Q: What does RPBE//rev-vdW-DF2 give for Br* on Mo(111) (remark: the same calculation in rev-vdW-DF2 missed its lab check on binding energies)?
A: The harmonic free energy of adsorption at 10 Pa (200 °C) is -2.58 eV, the harmonic free energy of adsorption at 10 Pa (300 °C) is -2.38 eV and the harmonic free energy of adsorption at 10 Pa (400 °C) is -2.18 eV.

Task: estimate the r²SCAN result for O-deficient site (V_O) with 2 H added, close to the a-SiO<sub>2</sub>/a-InGaZnO<sub>4</sub> interface (1.6 Å from interface 1 on the amorphous SiO<sub>2</sub> side) (remark: one site in one model; one charge is only metastable; includes a wider rearrangement of the stack; its depth differs with its charge; the same calculation in HSE06 missed its lab check).
Answer: transition level above valence band of amorphous InGaZnO4 (+2/0) 2.55 eV

Task: estimate the r²SCAN on r²SCAN+rVV10 geometries result for an O atom (bonded to C and Si, and to Ru of the surface; one of 2 alike) of intact adsorbed Si(OEt)4 on Ru(0001) surface with a 1/4 ML p(2×2) oxygen adlayer in hcp hollow sites (coverage 0.99 × 10¹⁴ cm⁻²).
Answer: Bader charge of O (ground state) -1.36 e, Bader charge of O (with the core hole, counting its charge) -0.81 e, adsorbate's gain of Bader electrons with the core hole (which overstates the charge transfer) 0.33 and range of the initial-state O 1s shifts over the like atoms (highest less lowest) 0.27 eV

Q: What does r²SCAN give for Sb segregated to a substitutional site at the Σ5 (310)[001] STGB in fcc Cu (0 K tensile test normal to the grain boundary with no lateral cell relaxation, one Sb atom for every 0.20 nm² of boundary, 40-site bicrystal model measuring 3.6 Å in its narrowest direction with a boundary every 12 Å)?
A: The mean lateral stress (at the highest normal stress, tension positive) is 8.7 GPa and the shear stress on the boundary plane (at the highest normal stress) is 0.0 GPa.

Q: What does r²SCAN+rVV10 give for ZrI4 adsorbed on α-cristobalite SiO2(101) with 4.9 single silanols per nm² (coverage 0.61 per nm², intact) (remark: this method missed its lab check)?
A: The adsorption energy (negative if bound) is -1.04 eV.

Q: What does transition-state theory on ωB97M-V//PBE0-D3(BJ) give for the gas-phase reaction RhCp(chd) + H2 → RhH(chd) + CpH (chd: 1,3-cyclohexadiene) (remark: not checked against measurements; the saddle lies below the separated products; oxidative addition wasn't searched)?
A: The log10 of the rate per molecule in s⁻¹ under 100 Pa of the co-reactant (200 °C) is -15.4, the log10 of the rate per molecule in s⁻¹ under 100 Pa of the co-reactant (300 °C) is -12.0 and the log10 of the rate per molecule in s⁻¹ under 100 Pa of the co-reactant (400 °C) is -9.6.

Q: What does RPBE//r²SCAN+rVV10 give for the removal of one surface atom as GeO(g) on O-adsorbed Ge(100) (θ = 0.8 O/nm², clean starting surface: p(2×2), buckled dimers) (in-plane supercell area: 1.28 nm2) (remark: not checked against measurements; a rebuilt layer, which a real surface needn't reach; an upper bound)?
A: The removal energy (at the easiest site found, with any ligands taken from the surface) is 2.11 eV.

Task: estimate the r²SCAN result for an O atom (bonded to 1 In and 3 Zn; 3.35 Å from the defect) at an O vacancy (charge +2; the missing O was bonded to 2 In and 1 Ga; nearest metals In at 2.2 Å, Ga at 2.5 Å, Zn at 3.2 Å, Zn at 3.3 Å and In at 3.3 Å) in amorphous In-Ga-Zn oxide (In:Ga:Zn = 5:1:6) (remark: such values missed their lab check; a learned potential made the glass; includes a lasting rearrangement of the glass).
Answer: quadrupole coupling C_Q of ¹⁷O 3.60 MHz and field-gradient asymmetry η 0.61

Task: estimate the LDA on r²SCAN+rVV10 geometries result for Hf in place of Ti at the 180° domain wall on (100) in tetragonal BaTiO3 (with a and b clamped to SrTiO3, charge 0, defect at (0.5, 0.5, 0.5) of the non-polar parent's cell, one defect per 65 Å² of wall, wall moving held flat) (remark: not checked against measurements; may not be converged with the cell's length).
Answer: barrier for the wall to step through the defect (easier direction) 0.198 eV, barrier for the wall to step through the defect (harder direction) 0.198 eV, highest overall climb for the wall to pass the defect (easier direction) 0.375 eV, highest overall climb for the wall to pass the defect (harder direction) 0.375 eV and barrier for the same area of wall without the defect 0.350 eV

Q: What does LDA + Kubo-Greenwood on PBEsol geometries give for the amorphous phase of HfN (liquid-quenched, without atomic vibrations) (remark: the same calculation in r2SCAN missed its lab check on glasses; the true value may be far higher, owing to localization; a learned potential made the glass)?
A: The residual resistivity is 382 μΩ cm.

Q: What does r²SCAN+rVV10 give for Sm-doped, O-deficient tetragonal HfO<sub>2</sub> (P42/nmc) with Sm on 18.8% of cation sites and compensating vacancies on 4.69% of O sites (zero stress, one Hf<sub>26</sub>Sm<sub>6</sub>O<sub>61</sub> special quasirandom structure (SQS)) (remark: the tetragonal cell is distorted, and is tetragonal only on average; nearer to cubic than to tetragonal)?
A: The mean Bader charge of Sm is 2.22 e, the mean Bader charge of Hf is 2.73 e and the mean Bader charge of O is -1.38 e.

Task: estimate the transition-state theory with Eckart tunneling on ωB97M-V//ωB97X-D3(BJ) result for the gas-phase oxidative addition MoCp2 + CH3OH → MoH(CH3O)Cp2 (remark: this method missed its lab check on rates; needs a change of spin, so may be far slower; may be far slower at low pressure).
Answer: log10 of the rate constant in cm³ molecule⁻¹ s⁻¹ (100 °C, singlet path, high-pressure limit) -23.4, log10 of the rate constant in cm³ molecule⁻¹ s⁻¹ (200 °C, singlet path, high-pressure limit) -21.8, log10 of the rate constant in cm³ molecule⁻¹ s⁻¹ (300 °C, singlet path, high-pressure limit) -20.6 and log10 of the rate constant in cm³ molecule⁻¹ s⁻¹ (400 °C, singlet path, high-pressure limit) -19.7

Task: estimate the r²SCAN with semicore states result for an O atom (bonded to 2 Ga and 1 Zn at 1.83 to 2.05 Å) in amorphous InGaZnO4 of low density (4.75 g/cm³) (defect-free, quenched sample 6) (remark: such values missed their lab check; a learned potential made the glass).
Answer: quadrupole coupling C_Q of ¹⁷O 4.96 MHz

Q: What does r²SCAN ΔSCF on r²SCAN+rVV10 geometries give for a surface Rh atom (bonded to 9 Rh, and to S of the adsorbate; 0.1 Å above the adsorbate-free surface's top heavy atom) beside intact adsorbed SOCl2 on clean (111) surface of rhodium (coverage 1.01 × 10¹⁴ cm⁻²) (remark: at best metastable, as a reacted form is lower)?
A: The core-level Rh 3d5/2 binding energy (from the Fermi level, calibrated to one measured line) is 307.33 eV, the core-level Rh 3d5/2 binding-energy shift (relative to the substrate's own line) is 0.11 eV, the initial-state part of the Rh 3d5/2 shift (relative to the substrate's own line) is -0.12 eV and the final-state (screening) part of the Rh 3d5/2 shift (relative to the substrate's own line) is 0.23 eV.

Q: What does HSE06 on r²SCAN geometries give for a Ga atom (bonded to 4 O; to 5 O without the defect; 2.73 Å from the defect) at interstitial H (charge +1; as a hydroxyl; nearest metals Ga at 2.5 Å, Ga at 2.5 Å, Ga at 2.7 Å, Ga at 3.3 Å and Ga at 3.5 Å) in amorphous In-Ga oxide (In:Ga = 1:2) (remark: such values missed their lab check; a learned potential made the glass)?
A: The quadrupole coupling C_Q of ⁷¹Ga is -21.9 MHz.

Q: What does scalar-relativistic r²SCAN give for an isolated system of one neutral chromium atom and one neutral palladium atom (lowest-lying state found, taken as positive with the positive pole at Pd)?
A: The dipole moment (2 Å apart) is -1.08 D and the dipole moment (2.2 Å apart) is -1.32 D.